Computed values

VMoTaO6 (100) (space group P-421m, tetragonal), film 4.8 angstroms in thickness by DFT (PBEsol) → DOS within ~0.2 eV of E_F 0.445 states/eV per atom, spin polarization around the Fermi energy 25.70 %
PtSi (platinum monosilicide), (110) surface slab, ~8 Å thick, outermost Si replaced by Ge by HSE06 hybrid DFT → DOS within ~0.2 eV of E_F 0.264 states/eV per atom
ZrRhAg2 (100) (space group I4/mmm, tetragonal), film 3.8 angstroms in thickness by r2SCAN meta-GGA → DOS within ~0.2 eV of E_F 0.815 states/eV per atom
IrRhPd (space group P-3m1, trigonal) by BEEF-vdW → DOS within ~0.2 eV of E_F 1.317 states/eV per atom
CoPtNi3 (11-20) (space group R3m, rhombohedral), film 5.1 angstroms in thickness by r2SCAN meta-GGA → DOS within ~0.2 eV of E_F 0.910 states/eV per atom, spin polarization around the Fermi energy -54.64 %, max. atomic spin moment m_s 2.055 Bohr magnetons
Ba5Zn4Ga (space group P4/mmm) by vdW-DF3-opt2 → DOS within ~0.2 eV of E_F 0.744 states/eV per atom
Mn2TiS4 (110) (space group C2/m, monoclinic), film 9.4 angstroms in thickness by HSE06 hybrid DFT → DOS within ~0.2 eV of E_F 0.198 states/eV per atom, spin polarization around the Fermi energy 98.78 %, max. atomic spin moment m_s 4.104 Bohr magnetons
Sc3Pd2In3 (space group P-62m) by DFT (PBEsol) → DOS within ~0.2 eV of E_F 0.605 states/eV per atom, Hill-averaged shear modulus G_H 43.74 GPa, E_Hill 113.8 GPa, single-crystal elastic constant C11 160.8 GPa, single-crystal elastic constant C12 75.10 GPa, single-crystal elastic constant C13 68.64 GPa
PtAg3, (11-20) film, about 8 Å thick ({110} on the underlying cubic axes), with Cu for the outermost Ag by HSE06 hybrid DFT (remark: doubtful) → DOS within ~0.2 eV of E_F 0.261 states/eV per atom
Sr2TaO4 (space group I4/mmm, tetragonal) by r²SCAN+D3(BJ)-ATM → DOS within ~0.2 eV of E_F 0.357 states/eV per atom
Ti3NiS6 (11-20) (space group R-3, rhombohedral), film 11.5 angstroms in thickness by DFT (PBEsol) → DOS within ~0.2 eV of E_F 0.376 states/eV per atom
TiTa2 (110) (space group I4/mmm, tetragonal), film 9.3 angstroms in thickness by r2SCAN meta-GGA → DOS within ~0.2 eV of E_F 1.395 states/eV per atom
WAu (110) (space group Pm-3m, cubic), film 13.6 angstroms in thickness by optB88-vdW → DOS within ~0.2 eV of E_F 1.057 states/eV per atom
Y3AuZn2 (space group P-3m1, trigonal) by r²SCAN+SOC → DOS within ~0.2 eV of E_F 0.617 states/eV per atom
ZrInSn (001) (space group Cmcm, orthorhombic), film 10.4 angstroms in thickness by r²SCAN+SOC (remark: doubtful) → DOS within ~0.2 eV of E_F 0.437 states/eV per atom
BaPt2As2 (space group I4/mmm), (100) surface, 6.7 Å film by r²SCAN+SOC (remark: doubtful) → DOS within ~0.2 eV of E_F 0.490 states/eV per atom
MoB-type tungsten monoboride (100), film 6.2 angstroms in thickness by HSEsol → DOS within ~0.2 eV of E_F 0.355 states/eV per atom
BaIrNiAs2 (space group I-4m2, tetragonal) by HSE06 hybrid DFT → DOS within ~0.2 eV of E_F 0.608 states/eV per atom
Mg2Pd2Ga3, (001) surface slab, thickness ≈ 12 Å, indices referred to the ordered cell, Al substituted for the outermost Ga by DFT (PBEsol) → DOS within ~0.2 eV of E_F 0.347 states/eV per atom
Mg3Sc4Al (space group P4/mmm), (110) surface, 12.3 Å film by vdW-DF2 → DOS within ~0.2 eV of E_F 1.328 states/eV per atom
Pd2Si (dipalladium silicide) (space group P4/nmm, tetragonal), (100) surface plane, film 7.4 angstroms in thickness by DFT (PBEsol) → DOS within ~0.2 eV of E_F 0.344 states/eV per atom
Ni7Al (100) (space group I4/mmm, tetragonal), film 3.5 angstroms in thickness by r2SCAN meta-GGA → DOS within ~0.2 eV of E_F 1.025 states/eV per atom, spin polarization around the Fermi energy -66.22 %, max. atomic spin moment m_s 0.836 Bohr magnetons
AgCu3 (space group P4/mmm), (110) surface, 7.6 Å film by DFT (PBEsol) (remark: doubtful) → DOS within ~0.2 eV of E_F 0.361 states/eV per atom
Sc4InC2S (space group P-6m2), (11-20) surface, 5.0 Å film by HISS → DOS within ~0.2 eV of E_F 0.209 states/eV per atom